Zr2PtNi [Amm2], (001) biaxial strain, ε = +0.75% by PBEsol => density of states within about 0.2 eV of the Fermi level 0.645 states/eV per atom, mean Fermi velocity 3.380 10⁵ m/s, energy relative to the unstrained cell 1.537 meV/atom, mean in-plane stress, positive in tension 1.786 GPa
InGaAsSb [P3m1] by PBEsol => density of states within about 0.2 eV of the Fermi level 0.119 states/eV per atom
Pb2HfRuO6 [I4/m] by PBEsol => density of states within about 0.2 eV of the Fermi level 0.302 states/eV per atom, spin polarisation near the Fermi level -84.89 %, largest spin moment on one atom 1.350 μB
Mo5Cr2 [Fmmm], (001) biaxial strain, ε = +2% by PBEsol => density of states within about 0.2 eV of the Fermi level 0.759 states/eV per atom, energy relative to the unstrained cell 13.89 meV/atom, mean in-plane stress, positive in tension 7.612 GPa
tetragonal BaFe2As2 [I4/mmm] by optB88-vdW => density of states within about 0.2 eV of the Fermi level 0.610 states/eV per atom
WMo2 [P-3m1] by PBE => density of states within about 0.2 eV of the Fermi level 0.819 states/eV per atom
Nb3Mo3CuAl [Pmm2] by vdW-DF-C09 => density of states within about 0.2 eV of the Fermi level 1.091 states/eV per atom
FeCoPtNi [Pmmm], (001) biaxial strain, ε = -0.8% by PW91 => density of states within about 0.2 eV of the Fermi level 0.676 states/eV per atom, mean Fermi velocity 3.503 10⁵ m/s, spin polarisation near the Fermi level -43.74 %, largest spin moment on one atom 2.922 μB, energy relative to the unstrained cell 1.023 meV/atom, mean in-plane stress, positive in tension -1.945 GPa
Ni3Zn3Ge2 [Pmm2], shear strain of +1.12% between the [001] and [010] directions by vdW-DF-C09 => density of states within about 0.2 eV of the Fermi level 0.402 states/eV per atom, energy relative to the unstrained cell 0.291 meV/atom, shear stress 0.617 GPa
Nb4AsP3 [C2] by LDA (remark: doubtful) => density of states within about 0.2 eV of the Fermi level 0.118 states/eV per atom
PbSiBi2 [R3m] by PBEsol => density of states within about 0.2 eV of the Fermi level 0.419 states/eV per atom
TaW3 [Ama2] by r²SCAN+SOC => density of states within about 0.2 eV of the Fermi level 0.615 states/eV per atom
IrTe2 [P-3m1], (11-20) biaxial strain, ε = +1.5% by r²SCAN+D3(BJ) => density of states within about 0.2 eV of the Fermi level 0.548 states/eV per atom, mean Fermi velocity 5.723 10⁵ m/s, energy relative to the unstrained cell 2.406 meV/atom, mean in-plane stress, positive in tension 1.126 GPa
TiCoNiAg [P4mm] by LDA => density of states within about 0.2 eV of the Fermi level 0.362 states/eV per atom, mean Fermi velocity 2.430 10⁵ m/s, largest spin moment on one atom 0.000 μB
B2 LuAu [Pm-3m], -1% biaxial strain in the (111) plane by LDA => density of states within about 0.2 eV of the Fermi level 0.486 states/eV per atom, mean Fermi velocity 7.095 10⁵ m/s
KNi2Se2 [I4/mmm], (001) biaxial strain, ε = -2% by AM05 => density of states within about 0.2 eV of the Fermi level 1.160 states/eV per atom, energy relative to the unstrained cell 3.307 meV/atom, mean in-plane stress, positive in tension -1.343 GPa